DFT results

At the LAK on r2SCAN geometries level, a Ga atom (bonded to 4 O; 3.62 Å from the defect) at an O vacancy holding one H (charge -1; as H on metal; the missing O was bonded to 2 In, 1 Ga and 1 Zn; nearest metals In at 1.9 Å, Ga at 1.9 Å, Zn at 2.0 Å, In at 2.7 Å and Ga at 3.6 Å) in amorphous InGaZnO4 generated with a cooling rate of 270 K/ps (remark: such values missed their lab check; a learned potential made the glass; it may ionize in a larger cell; metals trap two of the electrons, and in HSE06 such forms are almost never as stable as charge +1) shows a ⁷¹Ga quadrupole coupling C_Q (eQV_zz/h) of 24.3 MHz.